Q: What does WC give for MgIrLi2 intermetallic (Fmmm)?
A: The DOS near EF (about ±0.4 eV) is 0.431 states/eV per atom.

Q: What does DFT (PBEsol) give for a (100) slab of yttrium ruthenium oxide (YRuO3) (Pnma) (11.6 Å film) (remark: doubtful)?
A: The surface energy per unit area is 1.57 J/m².